rutile tin dioxide [P4_2/mnm, #136], defect pair of a Sb dopant on a Sn site and a Sn-site vacancy, charge -2, spin 1/2, about C1 symmetry, nucleus: Sn with 6 O at 1.94 to 2.10 Å, 4.73 Å from the atom with the most spin; r2SCAN on HSE06 geometries (remark: not fully relaxed); N↑ − N↓ in the atom's Voronoi cell: 0.000 electrons
baddeleyite-type hafnium oxide, defect pair of a Ca dopant on a Hf site and a N dopant on an O site, charge +1, spin 1, on the O site with 3 Hf at a mean 2.08 Å, about C1 symmetry, nucleus: Hf with 7 O at 2.06 to 2.30 Å and 1 N at 2.93 Å, 2.93 Å from the atom with the most spin; r2SCAN on HSE06 geometries; N↑ − N↓ in the atom's Voronoi cell: 0.007 electrons
tetragonal strontium titanate, Os dopant on a Ti site, charge 0, spin 1, about C1 symmetry, nucleus: Ti with 6 O at 1.89 to 2.02 Å, 3.94 Å from the atom with the most spin; r2SCAN on HSE06 geometries (remark: some of the distortion may be the host's own); N↑ − N↓ in the atom's Voronoi cell: 0.024 electrons
zircon-type ZrSiO4, defect pair of a N dopant on an O site and a N dopant on an O site, charge -1, spin 1/2, about C1 symmetry, nucleus: Si with 3 O at 1.62 to 1.63 Å and 1 N at 1.71 Å, 1.71 Å from the atom with the most spin; DD-PBE0 on HSE06 geometries (remark: this charge is never the stable one); N↑ − N↓ in the atom's Voronoi cell: 0.014 electrons
zinc-blende GaP [F-43m], As on Ga's site, charge -1, spin 1/2, about C3v symmetry, nucleus: P with 3 Ga at 2.32 Å, 3.17 Å from the atom with the most spin; DD-PBE0 on HSE06 geometries (remark: a mean over unlike nuclei or directions); N↑ − N↓ in the atom's Voronoi cell: 0.035 electrons
zinc-blende GaAs [F-43m], Te on As's site next to a vacancy of Ga, charge 0, spin 1, about C3v symmetry, nucleus: Te with 3 Ga at 2.64 Å, part of the defect, 3.68 Å from the atom with the most spin; DD-PBE0 on HSE06 geometries (remark: the ground state is unsure; probably depends on the cell's size); N↑ − N↓ in the atom's Voronoi cell: 0.018 electrons
4H-silicon carbide, defect pair of a Si-on-C antisite and a vanadium dopant on a Si site, 4H polytype, charge -1, spin 1, on the quasi-cubic site of C and the quasi-cubic site of Si, about C3v symmetry, nucleus: Si with 3 C at 1.88 to 1.89 Å and 1 Si at 2.17 Å, 3.78 Å from the atom with the most spin, mean of 3 alike; hybrid DFT (HSE06); N↑ − N↓ in the atom's Voronoi cell: 0.008 electrons; integrated s spin density inside the atomic PAW sphere: 0.002 electrons; p-orbital spin population in the atom's PAW sphere: 0.004 electrons
monoclinic zirconia [P2_1/c, #14], defect pair of a Nb dopant on a Zr site and a Si dopant on a Zr site, charge -1, spin 1, about C1 symmetry, nucleus: Nb with 7 O at 2.15 to 2.30 Å, part of the defect and with the most spin; hybrid DFT (HSE06); N↑ − N↓ in the atom's Voronoi cell: 1.500 electrons; integrated s spin density inside the atomic PAW sphere: 0.009 electrons; p-orbital spin population in the atom's PAW sphere: 0.012 electrons; d-projected spin magnetization within the atom's PAW sphere: 1.424 electrons
beta-silicon nitride [P6_3/m, #176], defect pair of a Hf dopant on a Si site and an O dopant on a N site, charge 0, spin 1/2, on the N site with 3 Si at a mean 1.73 Å, about Cs symmetry, nucleus: Si with 4 N at 1.68 to 1.76 Å, 2.95 Å from the atom with the most spin, mean of 2 alike; PBEsol on HSE06 geometries (remark: this charge is never the stable one); N↑ − N↓ in the atom's Voronoi cell: 0.073 electrons
diamond cubic silicon [Fd-3m, #227], defect pair of substitutional Au and substitutional S, charge +1, spin 1, about C3v symmetry, nucleus: Au with 3 Si at 2.40 Å and 1 S at 2.71 Å, part of the defect and with the most spin; PBEsol on HSE06 geometries (remark: the ground state is unsure); N↑ − N↓ in the atom's Voronoi cell: 0.321 electrons
HfSiO4 [I41/amd], Mn on Hf's site, charge 0, spin 3/2, about C2v symmetry, nucleus: Si with 4 O at 1.63 to 1.64 Å, 3.68 Å from the atom with the most spin, mean of 2 alike; PBEsol on HSE06 geometries; N↑ − N↓ in the atom's Voronoi cell: 0.004 electrons
ordered Hf0.5Zr0.5O2 [Pc, #7], defect pair of a Sc dopant on a Hf site and a W dopant on a Hf site, polar orthorhombic phase, Hf and Zr in alternate (001) planes, charge 0, spin 1/2, about C1 symmetry, nucleus: Hf with 7 O at 2.03 to 2.26 Å, 3.8 Å from the atom with the most spin; PBEsol on HSE06 geometries; N↑ − N↓ in the atom's Voronoi cell: 0.005 electrons
α-quartz silica [P3_221, #154], defect pair of a C dopant on an O site and a K interstitial defect, charge 0, spin 1/2, about C1 symmetry, nucleus: K with 8 O at 2.48 to 3.01 Å, part of the defect, 4.96 Å from the atom with the most spin; hybrid DFT (HSE06); N↑ − N↓ in the atom's Voronoi cell: 0.000 electrons
hexagonal lanthanum oxide [P-3m1, #164], defect pair of a Si dopant on a La site and a La-site vacancy, charge -1, spin 1/2, about C1 symmetry, nucleus: La with 7 O at 2.26 to 2.93 Å, 2.51 Å from the atom with the most spin; PBEsol on HSE06 geometries (remark: this charge is never the stable one); N↑ − N↓ in the atom's Voronoi cell: -0.004 electrons
zincblende Si0.5Ge0.5, Pd dopant on a Si site, an ordered alloy, charge -1, spin 1/2, about C1 symmetry, nucleus: Si with 4 Ge at 2.40 to 2.41 Å, 3.99 Å from the atom with the most spin, mean of 2 alike; r2SCAN on HSE06 geometries (remark: not the lowest state that a search found; the ground state is unsure; sensitive to the k-mesh); N↑ − N↓ in the atom's Voronoi cell: 0.030 electrons
cubic yttrium oxide, defect pair of a Ge dopant on an Y site and a H interstitial defect, charge +1, spin 1/2, on the Y site with 6 O at a mean 2.28 Å, about C1 symmetry, nucleus: Y with 6 O at 2.22 to 2.33 Å, 3.71 Å from the atom with the most spin; r2SCAN on HSE06 geometries (remark: this charge is never the stable one); N↑ − N↓ in the atom's Voronoi cell: 0.008 electrons
zinc-blende InP [F-43m], C on P's site next to a vacancy of P, charge +1, spin 1/2, about Cs symmetry, nucleus: C with 4 In at 2.17 to 2.26 Å, part of the defect, 6.62 Å from the atom with the most spin; r2SCAN on HSE06 geometries (remark: this charge is never the stable one); N↑ − N↓ in the atom's Voronoi cell: 0.007 electrons
cubic diamond (carbon), defect pair of substitutional Al and the vacancy, charge -2, spin 1/2, about C2h symmetry, nucleus: C with 3 C at 1.50 to 1.52 Å and 1 Al at 2.02 Å, with the most spin, mean of 4 alike; r2SCAN on HSE06 geometries; N↑ − N↓ in the atom's Voronoi cell: 0.174 electrons
wurtzite aluminum nitride [P6_3mc, #186], defect pair of a C dopant on a N site and a Ti dopant on an Al site, charge +1, spin 1/2, about C3v symmetry, nucleus: C with 1 Ti at 1.97 Å and 3 Al at 1.98 Å, part of the defect and with the most spin; r2SCAN on HSE06 geometries; N↑ − N↓ in the atom's Voronoi cell: 0.589 electrons
rutile germanium dioxide [P4_2/mnm, #136], W dopant on a Ge site, charge +1, spin 1/2, about D2h symmetry, nucleus: W with 6 O at 1.92 to 1.94 Å, part of the defect and with the most spin; PBEsol on HSE06 geometries; N↑ − N↓ in the atom's Voronoi cell: 0.685 electrons